Calculated properties

We ran r2SCAN+rVV10 on Bi3GeSbSe7 in P3m1 and found that its ΔE_f is -0.35 eV per atom.
When C2InPbY6 in P4/mmm is calculated with revPBE (remark: doubtful: it includes the strain energy of another functional's geometry), the ΔE_f is -0.58 eV per atom.
We ran SevenNet-0+D3(BJ) (machine-learned potential) on BiGa4Sb3 in P-4m2 and found that its ΔE_f is -0.04 eV per atom.
We ran PBE on Co7CuTa4 in C2/m (remark: doubtful: it includes the strain energy of another functional's geometry) and found that its ΔE_f is -0.15 eV per atom.